Calculated properties

## V2Ni5Rh2 (space group P-1)
r2SCAN results
electrons per atom (filled shells, V 3d): 3.9
band centre from the Fermi level (filled shells, V 3d): -2.43 eV
electrons per atom (filled shells, Ni 3d): 8.8
band centre from the Fermi level (filled shells, Ni 3d): -2.03 eV
electrons per atom (filled shells, Rh 4d): 8.3
band centre from the Fermi level (filled shells, Rh 4d): -3.42 eV

## Co2 Sc3 Sn4 (space group C2/m, #12)
r2SCAN results
electrons per atom (filled shells, Sc 3d): 1.9
band centre from the Fermi level (filled shells, Sc 3d): -1.79 eV
electrons per atom (filled shells, Co 3d): 7.9
band centre from the Fermi level (filled shells, Co 3d): -2.10 eV
electrons per atom (filled shells, Sn 5s): 1.4
band centre from the Fermi level (filled shells, Sn 5s): -7.93 eV

## Ga2 Pt4 Y3 (space group C2/m, #12)
r2SCAN results
electrons per atom (filled shells, Ga 4p): 2.3
band centre from the Fermi level (filled shells, Ga 4p): -3.16 eV

## Ge1 S4 Sn2 (space group P2_1/c, #14)
r2SCAN+rVV10 results
electrons per atom (filled shells, Sn 5s): 1.9
band centre from the valence band top (filled shells, Sn 5s): -5.00 eV
electrons per atom (filled shells, Sn 5p): 1.6
electrons per atom (filled shells, Ge 4s): 1.2
band centre from the valence band top (filled shells, Ge 4s): -10.32 eV
electrons per atom (filled shells, Ge 4p): 2.2

## ordered In0.875Ga0.125P (space group F-43m, #216)
r2SCAN+rVV10 results
electrons per atom (filled shells, In 5s): 1.0
band centre from the valence band top (filled shells, In 5s): -6.07 eV
electrons per atom (filled shells, In 5p): 1.7
electrons per atom (filled shells, Ga 4s): 1.0
band centre from the valence band top (filled shells, Ga 4s): -7.08 eV
electrons per atom (filled shells, Ga 4p): 1.8

## Ag12 Ga3 Sn1 (space group P4/mmm, #123)
r2SCAN results
electrons per atom (filled shells, Sn 5s): 1.7
band centre from the Fermi level (filled shells, Sn 5s): -7.42 eV
electrons per atom (filled shells, Sn 5p): 3.1
band centre from the Fermi level (filled shells, Sn 5p): -3.36 eV

## Ga2 Ni6 Tb3 (space group Im-3m, #229)
r2SCAN results
electrons per atom (filled shells, Tb 5d): 2.3
band centre from the Fermi level (filled shells, Tb 5d): -2.49 eV
electrons per atom (filled shells, Ni 3d): 8.9
band centre from the Fermi level (filled shells, Ni 3d): -2.02 eV
electrons per atom (filled shells, Ga 4s): 1.2
band centre from the Fermi level (filled shells, Ga 4s): -7.35 eV

## Pd1 S2 V1 (space group R-3m, #166)
r2SCAN results
electrons per atom (filled shells, Pd 4d): 9.2
band centre from the Fermi level (filled shells, Pd 4d): -2.18 eV
electrons per atom (filled shells, V 3d): 3.9
band centre from the Fermi level (filled shells, V 3d): -2.67 eV
electrons per atom (filled shells, S 3p): 4.5
band centre from the Fermi level (filled shells, S 3p): -4.40 eV

## Ag1 La3 Ru2 (space group P4/mmm, #123)
r2SCAN results
electrons per atom (filled shells, La 5d): 2.2
band centre from the Fermi level (filled shells, La 5d): -2.07 eV
electrons per atom (filled shells, La 4f): 0.2
band centre from the Fermi level (filled shells, La 4f): -1.51 eV
electrons per atom (filled shells, Ru 4d): 7.4
band centre from the Fermi level (filled shells, Ru 4d): -1.70 eV

## Cr1 O1 Se2 U1 (space group C2/m, #12)
r2SCAN results
electrons per atom (filled shells, Cr 3d): 4.6
band centre from the Fermi level (filled shells, Cr 3d): -2.79 eV
electrons per atom (filled shells, U 6d): 1.5
band centre from the Fermi level (filled shells, U 6d): -4.79 eV
electrons per atom (filled shells, U 5f): 3.1
band centre from the Fermi level (filled shells, U 5f): -0.58 eV

## C8H6O4S2W (space group P-1, #2)
r2SCAN+rVV10 results
electrons per atom (filled shells, W 5d): 4.9
band centre from the valence band top (filled shells, W 5d): -3.41 eV
electrons per atom (filled shells, H 1s): 0.6
band centre from the valence band top (filled shells, H 1s): -5.05 eV
electrons per atom (filled shells, C 2p): 2.5
band centre from the valence band top (filled shells, C 2p): -5.58 eV

## Mo2 Ni9 Zn1 (space group P4/mmm, #123)
r2SCAN results
electrons per atom (filled shells, Mo 4d): 5.4
band centre from the Fermi level (filled shells, Mo 4d): -3.69 eV
electrons per atom (filled shells, Ni 3d): 8.8
band centre from the Fermi level (filled shells, Ni 3d): -2.39 eV
electrons per atom (filled shells, Zn 3d): 10
band centre from the Fermi level (filled shells, Zn 3d): -7.49 eV

## Cu3 Zn7 (space group C2/m, #12)
r2SCAN results
electrons per atom (filled shells, Cu 3d): 9.8
band centre from the Fermi level (filled shells, Cu 3d): -3.63 eV
electrons per atom (filled shells, Zn 3d): 10
band centre from the Fermi level (filled shells, Zn 3d): -8.06 eV

## Cl4 K1 Tl2 (space group C2/m, #12)
r2SCAN+rVV10 results
electrons per atom (filled shells, K 3p): 6.0
band centre from the valence band top (filled shells, K 3p): -11.92 eV
electrons per atom (filled shells, Tl 6s): 1.7
band centre from the valence band top (filled shells, Tl 6s): -3.69 eV
electrons per atom (filled shells, Tl 6p): 0.9
electrons per atom (filled shells, Cl 3p): 5.5

## Ba2 S5 Tl1 Y1 (space group Cmc2_1, #36)
r2SCAN+rVV10 results
electrons per atom (filled shells, S 3p): 5.0
band centre from the valence band top (filled shells, S 3p): -1.44 eV

## La2MgGaS5 (space group Cmc21)
r2SCAN results
electrons per atom (filled shells, La 5d): 1.8
electrons per atom (filled shells, La 4f): 0.2
band centre from the Fermi level (filled shells, La 4f): -3.51 eV
electrons per atom (filled shells, Ga 4s): 1.0
band centre from the Fermi level (filled shells, Ga 4s): -9.08 eV
electrons per atom (filled shells, Ga 4p): 1.7